First-principles data

crystal & space group & case & method & result \\
\hline
WNbSc$_{2}$CN$_{3}$ & P3m1 & - & r2SCAN & cell volume per atom 11 A^3/atom \\
BaPN$_{2}$I & C222$_{1}$ & - & r2SCAN+rVV10 & cell volume per atom 20 A^3/atom \\
Ta2FeCAs & Cmcm & - & r2SCAN & max. atomic moment 2.42 μB; magnetization 0.00 T; Fermi-level spin polarization magnitude 0.0 %; energetic preference for ferromagnetism over the lowest-lying alternative ordering -11.4 meV per magnetic atom \\
Rb4PdC16Cl6 & Cm & - & r2SCAN+rVV10 & D$_{calc}$ 2.88 g/cm³; cohesive energy 5.89 eV per atom; DOS at E$_{F}$ 0.003 per eV per atom \\
Fe$_{5}$Cu$_{2}$S$_{8}$ & P$\bar{4}$m2 & - & r2SCAN & max. atomic moment 3.31 μB; magnetization 0.15 T \\
WICl & P$\bar{1}$ & spin-unpolarized & r2SCAN+rVV10 & heat of formation -0.6 eV per atom \\
GaPtMn$_{2}$ & P4/mmm & - & r2SCAN & calculated E$_{gap}$ 0.0 eV \\
BaPS$_{3}$ & P2$_{1}$/c & - & r2SCAN & B$_{0}$ 26 GPa \\
LiOCN & R3m & - & r2SCAN & D$_{calc}$ 1.89 g/cm³; energy relative to competing phases 104 meV atom⁻¹; cohesive energy 5.28 eV per atom \\
LiB & P6$_{3}$/mmc & - & PBE & cell volume per atom 11 A^3/atom \\
NaV2O5 & C2/m & - & r2SCAN & net spin moment 0.0 μB/atom \\
Cu$_{2}$RbBr$_{3}$ & Cmcm & - & HSE06 & calculated lowest direct bandgap 3.36 eV \\
GaAgTl$_{2}$F$_{6}$ & R$\bar{3}$ & - & r2SCAN+rVV10 & heat of formation -2.3 eV per atom \\
ZnSrSbH & P3m1 & - & r2SCAN & cell volume per atom 21 A^3/atom \\
Ba2HgWO6 & I4/m & - & HSEsol & calculated E$_{gap}$ 3.5 eV \\
AlAcCl$_{6}$ & R3 & - & r2SCAN+rVV10 & heat of formation -2.3 eV per atom \\